First-principles data

1. Pb2ZnSSe2 in I-4m2, on the lattice of Cd2ZnSSe2: PBEsol0 calculated band gap 1.25 eV